First-principles data

## CH₂NH(a) → CHNH(a) + H(a) on RuAl(110)-Al/Ru
harmonic transition-state theory on r²SCAN+rVV10//rev-vdW-DF2 results
remark: the same calculation in rev-vdW-DF2 missed its lab check on barriers; the slab's lower magnetic state isn't used
log₁₀ of the forward rate constant kf (s⁻¹) at 200 °C: 13.0
log₁₀ of the forward rate constant kf (s⁻¹) at 300 °C: 13.1
log₁₀ of the forward rate constant kf (s⁻¹) at 400 °C: 13.1
log10 of the reverse rate coefficient in s⁻¹ per surface site at 300 °C, for unit coverages of the reacting species: 6.7
log10 of the fraction of gas-phase collisions with the surface that lead to reaction at 300 °C: 0.0

## the reaction N2O* → NO* + N* on Ru(0001) precovered with 4.9 C2H5 per nm², 1.02 nm² cell
harmonic transition-state theory on rev-vdW-DF2 results
remark: this method missed its lab check on clean surfaces' barriers; the layer has a lower arrangement that the search missed; the layer rearranges into a higher form than its reference, and a lower one may exist; the search may have missed a lower arrangement of the layer
log₁₀ of the forward rate constant kf (s⁻¹) at 200 °C: 11.8
log₁₀ of the forward rate constant kf (s⁻¹) at 300 °C: 12.0
log₁₀ of the forward rate constant kf (s⁻¹) at 400 °C: 12.2
log10 of the reverse rate coefficient in s⁻¹ per surface site at 300 °C, for unit coverages of the reacting species: -7.1

## elementary step SiH₄* → SiH₃* + H* on N(CH₃)₂-covered Mo(110) with 2.7 preadsorbed N(CH₃)₂ per nm², slab area 1.12 × 10⁻¹⁴ cm² per cell
harmonic transition-state theory on RPBE//rev-vdW-DF2 results
remark: an adsorbed state may be short-lived; it may split as it lands
log₁₀ of the forward rate constant kf (s⁻¹) at 200 °C: 12.8
log₁₀ of the forward rate constant kf (s⁻¹) at 300 °C: 12.8
log₁₀ of the forward rate constant kf (s⁻¹) at 400 °C: 12.8

## AlH(CH₃)₂* → Al(CH₃)₂* + H* on Al/Ni-terminated NiAl(110) with 3.7 Cp/nm² preadsorbed, slab area 1.64 × 10⁻¹⁴ cm² per cell
harmonic transition-state theory on optB88-vdW//rev-vdW-DF2 results
remark: the same calculation in rev-vdW-DF2 missed its lab check on clean surfaces' barriers; the layer rearranges into a higher form than its reference, and a lower one may exist
log₁₀ of the forward rate constant kf (s⁻¹) at 200 °C: 10.6
log₁₀ of the forward rate constant kf (s⁻¹) at 300 °C: 11.1
log₁₀ of the forward rate constant kf (s⁻¹) at 400 °C: 11.5